Calculated properties

Formula  Symmetry  System  Method  Remark  Result
Rh_Co defect 0.1 Å beneath the Co/Si-terminated (100) surface of CoSi  -  -  r2SCAN+rVV10 on rescaled rev-vdW-DF2 geometries  the same calculation in rev-vdW-DF2 missed its lab check on pure metals; the slab may have a lower magnetic state; the clean slab may be magnetic  E_sub (Rh from Rh(s), Co to FM Co(s)) -1.02 eV
clean Si(111)-2×2 with adatoms  -  band of the bend of SiH bonded to four Si (2 modes per cell) at the reacting site after the step SnH4(g) → SnH3* + H* (at an adatom and the nearest rest atom (bare Si and bare Si)), 1.5 nm² cell  r2SCAN+rVV10  not checked against measurements; the product may have lower forms  IIR per cell (E ⊥ surface) 0.0 km/mol
Ru at the fcc Cu Σ27 (115) symmetric tilt boundary about [1-10]  -  Cu-site substitution, solute areal density 1.0 nm⁻²  r2SCAN + Landauer transport  this method missed its lab check on pure metals' clean boundaries; may depend on the cell's size; may not be converged; the boundary changed form in its last relaxation  ΔRA relative to the clean boundary 0.146 fΩ m²; specific resistance (resistance × area) 0.268 fΩ m²; ⟨R⟩, average electron reflection probability 23.2 %; areal Landauer conductance 0.8669 ×10¹⁵ S/m²
a-In-Ga-O (cation ratio In:Ga = 1:5)  -  O atom (bonded to 3 Ga at 1.87 to 1.92 Å), melt-quench model no. 3, without defects  r²SCAN  such values missed their lab check; a learned potential made the glass  ¹⁷O NMR quadrupolar coupling parameter C_Q 5.37 MHz; asymmetry parameter of the nuclear quadrupole interaction 0.39
a-Ga-Zn-O (cation ratio Ga:Zn = 1:2)  -  O atom (bonded to 1 Ga and 2 Zn; 2.66 Å from the defect) at interstitial H (charge -1; as H on metal; nearest metals Ga at 1.6 Å, Zn at 1.7 Å, Zn at 2.8 Å, Ga at 3.1 Å and Zn at 3.4 Å)  HSE06 on r2SCAN geometries  such values missed their lab check; a learned potential made the glass; usually not the lowest form at this charge; includes a lasting rearrangement of the glass  ¹⁷O NMR quadrupolar coupling parameter C_Q 5.09 MHz
a-In-Zn-O (cation ratio In:Zn = 1:1)  -  O atom (neighbours Zn at 1.90 Å (which has 4 O), Zn at 1.97 Å (4 O), Zn at 2.01 Å (4 O), In at 2.07 Å (5 O); 2.3 Å from the defect) at an O vacancy (charge +2; the missing O was bonded to 2 In and 2 Zn; nearest metals In at 2.2 Å, Zn at 2.3 Å, Zn at 2.5 Å, In at 2.7 Å and Zn at 2.9 Å)  LAK on r2SCAN geometries  such values missed their lab check; a learned potential made the glass; includes a lasting rearrangement of the glass; the sign means little, as η is near 1  ¹⁷O NMR quadrupolar coupling parameter C_Q -1.48 MHz; asymmetry parameter of the nuclear quadrupole interaction 0.86
beta-Si3N4  P63/m  K on Si's site, charge -3, K relaxed off the site, like an interstitial beside a vacancy, no free-carrier scattering, 1e20 defects/cm³  PBEsol (partly with r2SCAN force constants) + T-matrix and Boltzmann transport  the same calculation in r2SCAN missed its lab check on dopants that give free carriers; this method makes the pure crystal's conductivity far too high; rough, as a distortion around the defect is nearly unstable  average phonon-defect scattering rate at 2 THz due to the mass difference only 0.025 ns⁻¹; average phonon-defect scattering rate at 3 THz due to the mass difference only 0.16 ns⁻¹; average phonon-defect scattering rate at 4 THz due to the mass difference only 0.42 ns⁻¹; average phonon-defect scattering rate at 6 THz due to the mass difference only 3.7 ns⁻¹; average phonon-defect scattering rate at 8 THz due to the mass difference only 8.5 ns⁻¹; average phonon-defect scattering rate at 12 THz due to the mass difference only 9.9 ns⁻¹
RhSi  Pnma, orthorhombic  gallium at the rhodium position  r²SCAN  not checked against measurements  solution energy of Ga relative to bulk Ga and bulk Rh 2.40 eV
bare CaO(100)  -  reaction Ca* + 2 CH3OH(g) → Ca vacancy holding 2 H + Ca(OCH3)2(g) at a top Ca atom (originally bonded to 5 O), 1.37 nm² cell  ωB97M-V//r2SCAN+rVV10  r2SCAN+rVV10 missed its lab check on which materials etch  overall reaction energy per removed atom 2.08 eV
2D α-In2Se3-like GaInS2Se with the bottom-to-top atomic sequence S-Ga-Se-In-S  -  polar starting point (bottom metal in tetrahedra, top metal in octahedra), relaxed  LDA  not checked against measurements  a-axis lattice constant 3.751 angstrom; thickness d (outermost atomic plane to outermost atomic plane) 6.25 angstrom; central-anion displacement above the metal mid-height 0.286 angstrom; vertical 2D polarization (up is positive) -12.71 pC/m; voltage of the top-side vacuum with respect to the bottom-side vacuum -1.435 V
CH3CCH2* → CH2CCH2* + H* on Hf/N-terminated HfN(100)  -  -  optB88-vdW//rev-vdW-DF2  the same calculation in rev-vdW-DF2 missed its lab check  Ea from the adsorbed reactant 0.85 eV
clean (001)-oriented C54 TiSi2 surface  -  Co atom (bonded to 5 C, and to Si of the surface; one of 2 alike) of intact adsorbed dicobalt hexacarbonyl tert-butylacetylene, adsorbed at a surface density of 0.64 × 10¹⁴ per cm²  RPBE ΔSCF on r2SCAN+rVV10 geometries  its lab check passed, but had no case like this; the thin slab distorts; the surface is metastable, as it has a lower form; partly dissociated, with a bond stretched by over 18%; its calibration, in a metal, may not carry over; less sure for a transition metal in a compound  Co 2p3/2 BE (vs. EF, one-point calibration to experiment) 779.27 eV
clean (-111) surface of monoclinic HfO2  -  one impact of a neutral 25 eV Br atom, along the surface normal, aiming point 0.1 Å from the uppermost Hf atom, trajectory missing O at the top by 1.69 Å and Hf 0.9 Å below the top by 0.10 Å, 0 K slab, depth d > 0 below the host's highest atom, d < 0 above it  r2SCAN molecular dynamics  the total energy wasn't well conserved; one trajectory, not a mean  substrate kinetic energy Ek at 1.2 fs 0.00 eV; substrate kinetic energy Ek at 9.2 fs 0.00 eV; substrate kinetic energy Ek at 17.3 fs 0.01 eV; substrate kinetic energy Ek at 25.3 fs 0.05 eV; substrate kinetic energy Ek at 33.5 fs 0.23 eV; substrate kinetic energy Ek at 42.8 fs 5.77 eV
free-standing wurtzite (P6_3mc) GaN(0001) slab with 7 cation layers  -  2×2 surface cell, positive face with 3 OH⁻ added, negative face with 3 H⁺ added, 1 Al replacing Ga per 35 Å² cell, located in the positive face's outermost cation layer  LDA on r2SCAN+rVV10 geometries  not checked against measurements; sensitive to the arrangement of H  doping-induced shift of the vacuum level at the positive polar face relative to that at the negative polar face -0.05 eV
wurtzite-structure Zn0.67Mg0.33O with 16.7% of its cation sites occupied by Sr  -  cell and ions relaxed to zero stress, single Zn24Mg16Sr8O48 SQS cell  r2SCAN+rVV10  not checked against measurements  stiffened longitudinal acoustic velocity along c 6.35 km s⁻¹
pristine W(110) after an uptake of 10.6 H atoms nm⁻²  -  recoil ejection of WH from the surface, outward normal recoil on the WH moiety as a whole, bridging ligands shared with neighbours included, surface coordination 10 W-W/2 W-H/2 H-W, W 1.06 Å down from the highest atom, 0.85 nm² surface cell, 0 K, 11.46 eV, one trajectory, ejecta defined as the kicked atoms with ligands still bound, less any that have separated  r2SCAN molecular dynamics  -  maximum restoring force on the departing fragment 4.27 eV/Å; rise of the departing fragment at the maximum attractive force 0.68 angstrom
amorphous Ga-Zn oxide (Ga:Zn = 1:5)  -  O atom (bonded to 1 Ga and 2 Zn at 1.80 to 1.91 Å), defect-free, quenched sample 3  r²SCAN  such values missed their lab check; a learned potential made the glass; the sign means little, as η is near 1  ¹⁷O NMR quadrupolar coupling parameter C_Q -4.44 MHz; asymmetry parameter of the nuclear quadrupole interaction 0.92
reorganized amorphous Al2O3 surface with OH termination after HF adsorption to a coverage of 3.6 nm⁻²  -  removal of one surface atom as H2O(g), simulation cell with a 1.11 nm² cross-section parallel to the surface  rev-vdW-DF2//r2SCAN+rVV10  not checked against measurements; a rebuilt layer, which a real surface needn't reach; an upper bound; one patch of a glass that a learned potential made  ΔE_rem (minimum over sites found, any ligands supplied by the surface) 1.13 eV
a-Ga-Zn-O (cation ratio Ga:Zn = 1:1)  -  O atom (neighbours Ga at 1.84 Å (which has 4 O), Ga at 1.86 Å (4 O), Zn at 1.98 Å (4 O)), melt-quench model no. 7, without defects, 1 eV smearing, energy calibration from the experimental ZnO peak position  r2SCAN with a full core hole  not checked against measurements; a learned potential made the glass  σ_peak (O K-edge absorption, 1st of 2 peaks) 1.14 Mb; O K-edge absorption cross section at the 2nd of 2 peaks 1.27 Mb
one Fe adatom on free-standing graphene with a H-saturated four-atom hole (one C and its three neighbours removed), one H per each of 6 edge atoms  -  -  RPBE on r2SCAN+rVV10 geometries  not checked against measurements; leaving the opening costs more  trans-sheet penetration energy barrier measured from the as-landed position 0.65 eV
Zr diffusion along the coincidence interface of Rh(111) with Al-terminated α-Al2O3(0001)  -  near-coincidence 3:1 cell, rotated through 30°, Al2O3 layer under -2.2% and -2.2% in-plane strain  RPBE  the same calculation in r2SCAN missed its lab check; an idealized interface; the cell's two interfaces act on each other across the thin layer  ΔE_sub of Zr relative to the most stable Zr state there 0.00 eV
Mo(110) (clean)  -  band of the antisymmetric C-H stretch of CH3 bonded to C (one mode per cell) at the reacting site before the step Et* → CH2=CH2* + H* (earlier: Et is adsorbed alone), cell covering 1.1 square nanometres  PBEsol  not checked against measurements  IIR per cell (E ⊥ surface) 0.0 km/mol
SrO-terminated tetragonal SrTiO3(001), hydroxylated and reconstructed, with bridging OH (two Sr each) and lattice OH, plus 6.6 adsorbed HCl per nm²  -  removal of one surface atom as H2O(g), simulation cell with a 1.21 nm² cross-section parallel to the surface  r2SCAN+rVV10  not checked against measurements; a rebuilt layer, which a real surface needn't reach; an upper bound  ΔE_rem (minimum over sites found, any ligands supplied by the surface) 1.10 eV
reaction HI* → H* + I* on Ru(0001) precovered with 2.9 tmm per nm²  -  1.02 nm² cell, tmm: trimethylenemethane  rev-vdW-DF2  this method missed its lab check on clean surfaces' barriers; the clean surface's value is doubtful; it binds differently on the clean surface  ΔΔE_TS (covered − clean, each vs. gas phase) 0.75 eV
near-interface oxygen vacancy in a-ZrO2/a-SiO2  -  z = 1.4 Å into a-SiO2 (z = 0 at interface 2), bonding neighbors: 2 Si, 1 Zr  TASK  one site in one model; the same calculation in HSE06 missed its lab check  thermodynamic transition level ε(+2/0) relative to the valence band maximum of amorphous ZrO2 3.12 eV
β-Ga2O3  C2/m, monoclinic  sulfur–vacancy complex (S(O)–V(Ga)), Ga site with 4 O neighbours at a mean 1.84 Å and O site with 3 Ga neighbours at a mean 1.87 Å, magnetic moment 1 μ_B at q = +2 and 0 μ_B at q = +1, metastable configuration at q = +1  HISS  it has rearranged away from the named sites; one charge is never the lowest (negative U); the same atoms are lower as another defect; such values missed their lab check  vertical optical ionization energy, electron to the conduction band, initial charge state +1 3.46 eV
sinoite (Si2N2O)  -  scandium at the silicon position, charge 0, spin 1/2, about C1 symmetry, nucleus: Sc with 1 O at 1.87 Å and 4 N at 1.98 to 2.86 Å, part of the defect, 2.19 Å from the atom with the most spin  PBEsol on HSE06 geometries  not checked against measurements  ⁴⁵Sc quadrupolar coupling constant CQ -51.2 MHz
amorphous In-Ga-Zn oxide (In:Ga:Zn = 1:3:2)  -  Ga atom (bonded to 5 O; 2.71 Å from the defect) at interstitial H (charge -1; as a hydroxyl; nearest metals Ga at 2.4 Å, Ga at 2.7 Å, Ga at 2.7 Å, In at 2.7 Å and In at 2.8 Å)  HSE06 on r2SCAN geometries  such values missed their lab check; a learned potential made the glass; metals trap two of the electrons, and in HSE06 such forms are almost never as stable as charge +1  ⁷¹Ga quadrupole coupling C_Q (eQV_zz/h) 11.4 MHz
the reactant complex of the gas-phase ligand exchange WH3Cl2 + BH3 → WH4Cl + BH2Cl  -  doublet  ωB97X-D3(BJ)  a structure keeps a stray imaginary mode  B–Cl distance (bond formed in the reaction) 3.65 angstrom; B-Cl MBO (bond formed on reaction) 0.00
InP  -  silicon–vacancy complex (Si(In)–V(In)), charge -1, C1 symmetry, local vibrational mode: the highest of 7, mainly a stretch of P-Si  r²SCAN  -  fraction of the mode's kinetic energy localized on the defect's Si atom 0.62; kinetic energy fraction of the mode localized on a P neighbor at 2.25 Å from the defect Si 0.30; kinetic energy fraction of the mode localized on a P neighbor at 2.32 Å from the defect Si 0.05; angle of the mode eigenvector to a ⟨111⟩ axis at the defect's silicon atom 17 deg
h-BN  P63/mmc, hexagonal  carbon–oxygen complex (C(N)–O(N)), at the measured lattice, charge +1, spin 1/2, about Cs symmetry, nucleus: O with 3 B at 1.47 to 1.50 Å, part of the defect, 2.54 Å from the atom with the most spin  DD-PBE0 on HSE06 geometries  -  ¹⁷O Fermi contact term 0.34 MHz; anisotropic part b of the ¹⁷O hyperfine interaction (A∥ = a_iso + 2b) -1.06 MHz; oxygen-17 quadrupole coupling constant (QCC) 5.10 MHz; local spin population from Voronoi analysis 0.006 electrons
α-cristobalite SiO2(101) surface with 4.9 single silanol groups/nm²  -  reaction O-SiMeCl2* + NH3 → O-SiMeCl(NH2)* + HCl (co-reactant's ligand exchange; following O-H* + SiMeCl3 → O-SiMeCl2* + HCl; the grafted Si is bonded to one O of the surface), calculated in a cell of 1.63 square nanometers  HSE06-D3(BJ)//r2SCAN+rVV10 with a CCSD(T) cluster correction  r2SCAN+rVV10 missed its lab check on barriers  activation barrier, largest rise from a minimum to a saddle 0.79 eV; ΔE‡ relative to separated reactants 0.14 eV; barrier for the reverse step from an intermediate 0.46 eV; overall ΔE‡ including the desorption step (greatest rise from any state to any that follows it) 0.81 eV